Si(100)-(2×1) with 0.5 ML NH2 and 0.5 ML H (one of each on every dimer, NH2 all on one side of the row), band of the Si-H stretch of SiH bonded to three Si (2 modes per cell) at the reacting site after the step N-H* + MoO2Cl2 → N-MoO2Cl* + HCl, 1.2 nm² per periodic cell / rev-vdW-DF2 (remark: not checked against measurements; the product may have lower forms) / per-cell infrared absorption intensity for light polarized normal to the surface: 18 km/mol